Calculated properties

α-Al₂O₃, interstitial Pt atom, in the q = +4 charge state; r2SCAN meta-GGA (remark: such values missed their lab check, which had only other elements; metastable, as the same atoms form a lower defect); initial-state Al 2p core-level binding-energy shift relative to the perfect crystal, averaged over 2 atoms 2.4 Å from the defect center: 2.16 eV; initial-state Al 2p core-level binding-energy shift relative to the perfect crystal, averaged over 6 atoms 2.9 Å from the defect center: 1.71 eV
AlN, Ge–Ti defect pair (Ge_Al–Ti_Al), in the q = -2 charge state; r2SCAN meta-GGA (remark: such values missed their lab check, which had only other elements); initial-state Al 2p core-level binding-energy shift relative to the perfect crystal, averaged over 2 atoms 2.7 Å from the defect center: -0.98 eV; initial-state Al 2p core-level binding-energy shift relative to the perfect crystal, averaged over 2 atoms 2.9 Å from the defect center: -1.09 eV; initial-state Al 2p core-level binding-energy shift relative to the perfect crystal, averaged over 2 atoms 3.4 Å from the defect center: -0.66 eV; initial-state shift in Al 2p core-electron binding energy (ΔCEBE) from its perfect-crystal value, for a single atom 3.7 Å from the defect center: -1.06 eV